O2 adsorbed on OH-terminated amorphous InGaZnO4 (6.9 OH nm⁻²), coverage 0.86 × 10¹⁴ cm⁻², molecular state; r²SCAN+rVV10 (remark: one small patch, and a learned potential made the glass; the surface is metastable, as it has a lower form); deformation energy of the surface 0.01 eV; deformation energy of the adsorbate 0.00 eV; interaction energy of the deformed adsorbate and surface -0.25 eV; nonlocal dispersion term of the adsorption energy -0.16 eV; zero-point energy change on adsorption 0.02 eV; highest harmonic wavenumber of the adsorbate 1594 cm-1
Hf(OMe)4 adsorbed on TiN(111), with a full layer of NH in the places of the next N, coverage 1.08 × 10¹⁴ cm⁻², molecular state; r²SCAN+rVV10 (remark: an idealized termination); deformation energy of the surface 0.78 eV; deformation energy of the adsorbate 2.84 eV; interaction energy of the deformed adsorbate and surface -4.75 eV; nonlocal dispersion term of the adsorption energy -0.82 eV
SiH3 adsorbed on hydroxylated anatase TiO2(001), with 4.7 terminal OH per nm², coverage 0.78 per nm², intact; r²SCAN+rVV10 (remark: a self-trapped state could be lower; the gap nearly closes, so it's sensitive to the cell and method; the real surface's reconstruction is left out; a bond of the surface opens); deformation energy of the surface 1.64 eV; deformation energy of the adsorbate 0.00 eV; interaction energy of the deformed adsorbate and surface -4.25 eV; nonlocal dispersion term of the adsorption energy -0.16 eV; zero-point energy change on adsorption 0.15 eV; highest harmonic wavenumber of the adsorbate 2254 cm-1
benzene adsorbed on bare NiAl(110), coverage 1.08 × 10¹⁴ cm⁻², molecular state; r²SCAN+rVV10; deformation energy of the surface 0.00 eV; deformation energy of the adsorbate 0.00 eV; interaction energy of the deformed adsorbate and surface -0.52 eV; nonlocal dispersion term of the adsorption energy -0.34 eV
SiH3(NMe2) adsorbed on AlN(0001), with NH2 on three in four of the top Al atoms and NH3 on the rest, coverage 1.00 × 10¹⁴ cm⁻², molecular state; r²SCAN+rVV10 (remark: the slab has an unscreened polarization field); deformation energy of the surface 0.04 eV; deformation energy of the adsorbate 0.02 eV; interaction energy of the deformed adsorbate and surface -0.58 eV; nonlocal dispersion term of the adsorption energy -0.31 eV
AlMe2Cl adsorbed on bare hexagonal La2O3(0001), coverage 0.83 × 10¹⁴ cm⁻², molecular state; r²SCAN+rVV10; deformation energy of the surface 0.33 eV; deformation energy of the adsorbate 0.53 eV; interaction energy of the deformed adsorbate and surface -3.73 eV; nonlocal dispersion term of the adsorption energy -0.40 eV
(CH3)2AlCl adsorbed on Ge(100)-(2×1) with each dimer atom bonded to a single Cl, coverage 0.78 × 10¹⁴ cm⁻², molecular state; r²SCAN+rVV10 (remark: at best metastable, as a reacted form is lower in r2SCAN+rVV10); deformation energy of the surface 0.42 eV; deformation energy of the adsorbate 0.21 eV; interaction energy of the deformed adsorbate and surface -1.20 eV; nonlocal dispersion term of the adsorption energy -0.46 eV
single Br atom adsorbed on an a-HfO2 slab bearing 6.7 OH per square nanometre, surface coverage 0.84 /nm²; r²SCAN+rVV10 (remark: the gap nearly closes, so it's sensitive to the cell and method; one small patch, and a learned potential made the glass); deformation energy of the surface 1.85 eV; interaction energy of the deformed adsorbate and surface -2.99 eV; nonlocal dispersion term of the adsorption energy -0.20 eV; zero-point energy change on adsorption 0.02 eV; highest harmonic wavenumber of the adsorbate 169 cm-1
CO on amorphous Si3N4 bearing NH2 and NH at 4.3 and 4.3 per nm², respectively, coverage 0.86 × 10¹⁴ cm⁻², molecular state; r²SCAN+rVV10 (remark: one small patch, and a learned potential made the glass; the surface is metastable, as it has a lower form; at best metastable, as a reacted form is lower in r2SCAN+rVV10); deformation energy of the surface 0.01 eV; deformation energy of the adsorbate 0.00 eV; interaction energy of the deformed adsorbate and surface -0.26 eV; nonlocal dispersion term of the adsorption energy -0.13 eV; zero-point energy change on adsorption 0.03 eV; highest harmonic wavenumber of the adsorbate 2166 cm-1
SiMe2(NMe2)2 adsorbed on W(110), with half a layer of O in threefold hollows (2×1), coverage 0.88 × 10¹⁴ cm⁻², molecular state; r²SCAN+rVV10; deformation energy of the surface 0.56 eV; deformation energy of the adsorbate 2.05 eV; interaction energy of the deformed adsorbate and surface -3.62 eV; nonlocal dispersion term of the adsorption energy -1.06 eV
MoF6 adsorbed on bare rutile SnO2(110), coverage 0.78 per nm², intact; r²SCAN+rVV10 (remark: the gap nearly closes, so it's sensitive to the cell and method; at best metastable, as a reacted form is lower in r2SCAN+rVV10); deformation energy of the surface 0.08 eV; deformation energy of the adsorbate 0.18 eV; interaction energy of the deformed adsorbate and surface -1.30 eV; nonlocal dispersion term of the adsorption energy -0.39 eV
WCl6 on an unpassivated Si(100) wafer surface, p(2×2) with buckled dimers, coverage 0.85 × 10¹⁴ cm⁻², molecular state; r²SCAN+rVV10 (remark: partly dissociated, with a bond stretched by over 18%; at best metastable, as a reacted form is lower in r2SCAN+rVV10); deformation energy of the surface 0.71 eV; deformation energy of the adsorbate 2.36 eV; interaction energy of the deformed adsorbate and surface -6.49 eV; nonlocal dispersion term of the adsorption energy -0.42 eV
(2,4-dimethylpentadienyl)(ethylcyclopentadienyl)ruthenium adsorbed on amorphous SiO2 with 2.1 OSiMe3 and 2.1 OH per nm², coverage 0.69 × 10¹⁴ cm⁻², molecular state; r²SCAN+rVV10 (remark: distant slab atoms move, so it may depend on the cell's size; one small patch, and a learned potential made the glass; the surface is metastable, as it has a lower form); deformation energy of the surface 0.35 eV; deformation energy of the adsorbate 0.04 eV; interaction energy of the deformed adsorbate and surface -1.24 eV; nonlocal dispersion term of the adsorption energy -0.75 eV
HBr on (1×1)-H/Ru(0001), H at fcc sites, coverage 0.99 × 10¹⁴ cm⁻², molecular state; r²SCAN+rVV10; deformation energy of the surface 0.00 eV; deformation energy of the adsorbate 0.00 eV; interaction energy of the deformed adsorbate and surface -0.21 eV; nonlocal dispersion term of the adsorption energy -0.13 eV; zero-point energy change on adsorption 0.01 eV; highest harmonic wavenumber of the adsorbate 2435 cm-1
dicobalt hexacarbonyl tert-butylacetylene adsorbed on a free monolayer of MoS2, coverage 0.72 × 10¹⁴ cm⁻², molecular state; r²SCAN+rVV10; deformation energy of the surface 0.00 eV; deformation energy of the adsorbate 0.01 eV; interaction energy of the deformed adsorbate and surface -0.75 eV; nonlocal dispersion term of the adsorption energy -0.66 eV
MoOCl4 on an initially clean (110) surface of RuAl, coverage 1.00 × 10¹⁴ cm⁻², molecular state; r²SCAN+rVV10 (remark: at best metastable, as a reacted form is lower in r2SCAN+rVV10); deformation energy of the surface 0.81 eV; deformation energy of the adsorbate 3.72 eV; interaction energy of the deformed adsorbate and surface -8.80 eV; nonlocal dispersion term of the adsorption energy -0.75 eV; zero-point energy change on adsorption 0.00 eV; highest harmonic wavenumber of the adsorbate 558 cm-1
SiCl2 adsorbed on OH-terminated amorphous Al2O3 (7.2 OH nm⁻²), coverage 0.90 × 10¹⁴ cm⁻², molecular state; r²SCAN+rVV10 (remark: one small patch, and a learned potential made the glass; the surface is metastable, as it has a lower form; at best metastable, as a reacted form is lower in r2SCAN+rVV10; a bond of the surface opens); deformation energy of the surface 0.40 eV; deformation energy of the adsorbate 0.13 eV; interaction energy of the deformed adsorbate and surface -2.48 eV; nonlocal dispersion term of the adsorption energy -0.31 eV; zero-point energy change on adsorption 0.04 eV; highest harmonic wavenumber of the adsorbate 478 cm-1
H2S adsorbed on InP(100)-(2×2), ending in P dimers with one H each, coverage 0.72 per nm², intact; r²SCAN+rVV10; deformation energy of the surface 0.01 eV; deformation energy of the adsorbate 0.00 eV; interaction energy of the deformed adsorbate and surface -0.39 eV; nonlocal dispersion term of the adsorption energy -0.15 eV; zero-point energy change on adsorption 0.03 eV; highest harmonic wavenumber of the adsorbate 2696 cm-1
EtSH adsorbed on bare bixbyite In2O3(111), coverage 0.56 × 10¹⁴ cm⁻², molecular state; r²SCAN+rVV10 (remark: at best metastable, as a reacted form is lower in r2SCAN+rVV10); deformation energy of the surface 0.14 eV; deformation energy of the adsorbate 0.01 eV; interaction energy of the deformed adsorbate and surface -1.21 eV; nonlocal dispersion term of the adsorption energy -0.32 eV
1,3-diisopropyltriazene adsorbed on bare Cu(111), coverage 0.67 × 10¹⁴ cm⁻², molecular state; r²SCAN+rVV10; deformation energy of the surface 0.15 eV; deformation energy of the adsorbate 0.18 eV; interaction energy of the deformed adsorbate and surface -1.87 eV; nonlocal dispersion term of the adsorption energy -0.65 eV
MeCHO adsorbed on bare β-Mo2N(001), coverage 0.69 per nm², intact; r²SCAN+rVV10 (remark: the surface is metastable, as it has a lower form); deformation energy of the surface 0.38 eV; deformation energy of the adsorbate 2.08 eV; interaction energy of the deformed adsorbate and surface -4.69 eV; nonlocal dispersion term of the adsorption energy -0.39 eV
Si2Cl6 on 4H-polytype SiC(0001) whose top Si atoms each carry one OH, coverage 1.02 × 10¹⁴ cm⁻², molecular state; r²SCAN+rVV10 (remark: an idealized termination); deformation energy of the surface 0.00 eV; deformation energy of the adsorbate 0.07 eV; interaction energy of the deformed adsorbate and surface -0.55 eV; nonlocal dispersion term of the adsorption energy -0.42 eV
HNEtMe adsorbed on Si0.5Ge0.5(100)-(2×1), with one H on each dimer atom, coverage 0.82 × 10¹⁴ cm⁻², molecular state; r²SCAN+rVV10 (remark: one random arrangement of the alloy); deformation energy of the surface 0.02 eV; deformation energy of the adsorbate 0.00 eV; interaction energy of the deformed adsorbate and surface -0.37 eV; nonlocal dispersion term of the adsorption energy -0.23 eV
graphene-adsorbed ZrCl4 (free-standing sheet, no substrate), coverage 0.77 × 10¹⁴ cm⁻², molecular state; r²SCAN+rVV10; deformation energy of the surface 0.00 eV; deformation energy of the adsorbate 0.00 eV; interaction energy of the deformed adsorbate and surface -0.43 eV; nonlocal dispersion term of the adsorption energy -0.29 eV; zero-point energy change on adsorption 0.01 eV; highest harmonic wavenumber of the adsorbate 423 cm-1
MoOCl4 adsorbed on amorphous Si2N2O with 1.7 NH2, 3.4 OH and 3.4 NH per nm², coverage 0.85 per nm², intact; r²SCAN+rVV10 (remark: the gap nearly closes, so it's sensitive to the cell and method; one small patch, and a learned potential made the glass; the surface is metastable, as it has a lower form); deformation energy of the surface 0.14 eV; deformation energy of the adsorbate 0.21 eV; interaction energy of the deformed adsorbate and surface -1.49 eV; nonlocal dispersion term of the adsorption energy -0.49 eV; zero-point energy change on adsorption 0.02 eV; highest harmonic wavenumber of the adsorbate 1047 cm-1
N2O adsorbed on the bare (0001) facet of Co, coverage 1.19 × 10¹⁴ cm⁻², molecular state; r²SCAN+rVV10 (remark: at best metastable, as a reacted form is lower in r2SCAN+rVV10); deformation energy of the surface 0.48 eV; deformation energy of the adsorbate 4.27 eV; interaction energy of the deformed adsorbate and surface -5.66 eV; nonlocal dispersion term of the adsorption energy -0.27 eV; zero-point energy change on adsorption -0.04 eV; highest harmonic wavenumber of the adsorbate 1135 cm-1
SiMe2(NMe2)2 adsorbed on Mo(110), with half a layer of O in threefold hollows (2×1), coverage 0.89 × 10¹⁴ cm⁻², molecular state; r²SCAN+rVV10; deformation energy of the surface 0.50 eV; deformation energy of the adsorbate 2.28 eV; interaction energy of the deformed adsorbate and surface -3.96 eV; nonlocal dispersion term of the adsorption energy -1.04 eV
HfCp(NMe2)3 adsorbed on bare CoSi2(111), ending in a Si-Co-Si trilayer, coverage 0.91 × 10¹⁴ cm⁻², molecular state; r²SCAN+rVV10; deformation energy of the surface 0.28 eV; deformation energy of the adsorbate 3.87 eV; interaction energy of the deformed adsorbate and surface -6.37 eV; nonlocal dispersion term of the adsorption energy -1.27 eV
AlMe3 adsorbed on amorphous Ta2O5 with 4.7 OH per nm², coverage 0.79 × 10¹⁴ cm⁻², molecular state; r²SCAN+rVV10 (remark: one small patch, and a learned potential made the glass; the surface is metastable, as it has a lower form); deformation energy of the surface 0.48 eV; deformation energy of the adsorbate 0.42 eV; interaction energy of the deformed adsorbate and surface -2.69 eV; nonlocal dispersion term of the adsorption energy -0.39 eV
RuCp2 adsorbed on fluorinated β-Ga2O3(010), with 2.9 terminal F and 8.7 bridging F per nm², coverage 0.73 per nm², intact; r²SCAN+rVV10 (remark: the surface is metastable, as it has a lower form; a bond of the surface opens); deformation energy of the surface 2.84 eV; deformation energy of the adsorbate 0.67 eV; interaction energy of the deformed adsorbate and surface -5.10 eV; nonlocal dispersion term of the adsorption energy -0.71 eV
(3-dimethylaminopropyl)dimethylindium adsorbed on bare wurtzite ZnO(10-10), coverage 0.75 × 10¹⁴ cm⁻², molecular state; r²SCAN+rVV10 (remark: partly dissociated, with a bond stretched by over 18%); deformation energy of the surface 0.49 eV; deformation energy of the adsorbate 1.12 eV; interaction energy of the deformed adsorbate and surface -4.00 eV; nonlocal dispersion term of the adsorption energy -0.76 eV
hexafluorobutadiene adsorbed on Ir(111), with a quarter layer of O in fcc hollows (2×2), coverage 0.98 × 10¹⁴ cm⁻², molecular state; r²SCAN+rVV10 (remark: at best metastable, as a reacted form is lower in r2SCAN+rVV10; a bond of the surface opens); deformation energy of the surface 2.86 eV; deformation energy of the adsorbate 4.56 eV; interaction energy of the deformed adsorbate and surface -10.42 eV; nonlocal dispersion term of the adsorption energy -0.79 eV